Within transition-state theory on r2SCAN+rVV10 (no better than guessing on published processes), the initial uptake of bis(ethylcyclopentadienyl)ruthenium after the inhibitor (dimethylamino)trimethylsilane (100 Pa; a full layer wherever it stays) on bare Ru(0001) vs. a-HfO₂ (6.7 OH/nm²) (precursor pressure at the surface 10 Pa) (remark: this method missed its lab check on sticking probabilities; first steps on ideal surfaces, not a film's selectivity; one patch of a glass that a learned potential made; this approach missed its lab check on selectivity; uptake on HfO2 is rough; uptake on Ru(0001) is rough) is found to have a decadic logarithm of the uptake rate ratio r(Ru(0001))/r(HfO₂) at 150 °C of 27.7 and a decadic logarithm of the uptake rate ratio r(Ru(0001))/r(HfO₂) at 250 °C of 22.3.